Within DFT-PBEsol, Cu$_2$Au$_7$ (P$\bar{3}$1m, no. 162) is found to have a theoretical band gap of 0.0 eV.
Within DFT-PBEsol, a SrCaSi$_4$(11$\bar{2}$0) slab (P$\bar{3}$m1, no. 164) (d$_{slab}$ = 5.9 Å) is found to have a surface energy per unit area of 0.8 J m⁻².
Fe$_2$BiSbO$_8$ (Immm, no. 71) was studied in DFT-PBEsol (remark: not the ground state; doubtful), where its bulk modulus K equals 153 GPa.
Within r2SCAN0, karrooite (MgTi$_2$O$_5$) (Cmcm, no. 63) is found to have a theoretical widest band gap in the vicinity of the Fermi level of 5.648 eV and a theoretical E$_{gap}$ (HOMO-LUMO) of 5.648 eV. As measured, it has a band gap of 3.4 eV (pseudobrookite).
The (11-20) surface of FrCrSe2 (R3m) (3.9 Å film) was studied in r2SCAN+SOC, where its maximum local spin moment equals 3.252 μB and its largest absolute orbital contribution to an atom's magnetic moment equals 0.005 μB.
Within DFT-HSE06, a Fr$_4$HfTe$_4$(110) slab (I$\bar{4}$2m, no. 121) (d$_{slab}$ = 10.9 Å) is found to have an electron affinity of 1.8 eV.
An In atom occupying a Ta lattice site in Ta$_3$Sn (Pm$\bar{3}$n, no. 223) (1 out of 24) was studied in DFT-r2SCAN, where its lattice parameter a equals 5.306 Å, its average distance from the dopant site to its 14 nearest neighbors equals 3.140 Å and its ΔV/V (per-atom volumes) equals 0.733 %.
a Co$_2$PdSi$_2$(100) slab (P4/mbm, no. 127) (d$_{slab}$ = 13.2 Å) was studied in WC, where its density of states within about 0.2 eV of the Fermi energy equals 0.663 states/eV per atom.